DFT results

r2SCAN+rVV10 run on NiAsS [Pca21], (100) surface, 11.2 Å film (remark: doubtful: it includes the strain energy of another functional's geometry) finished: surface energy σ = 0.73 J m-2
r2SCAN run on Ti2NbAl5 [I4/mmm], (1 0 0) surface, thickness t = 9.8 Å finished: surface energy σ = 1.79 J m-2
PBEsol run on PtIn2 [I4/mcm], (1 0 1) surface, thickness t = 6.4 Å finished: surface energy σ = 0.92 J m-2
MACE-MPA-0 (machine-learned potential) run on HfZrCSb [P-3m1], (11-20) surface, thickness t = 5.1 Å finished: surface energy σ = 1.71 J m-2
r2SCAN+D3(BJ) run on LaRhIn [P-62m], (10-10) surface, 19.6 Å film finished: surface energy σ = 1.31 J m-2
MACE-MPA-0 (machine-learned potential) run on SrCa5O6 [C2/m], (0 1 0) surface, thickness t = 10.3 Å finished: surface energy σ = 1.48 J m-2
HSE06 run on MgRh2Si [Cmcm], (0 0 1) surface, thickness t = 14.0 Å (remark: doubtful: it includes the strain energy of another functional's geometry) finished: surface energy σ = 1.92 J m-2
r2SCAN run on Pt8PdAl2 [C2/m], (1 0 0) surface, thickness t = 13.3 Å finished: surface energy σ = 2.01 J m-2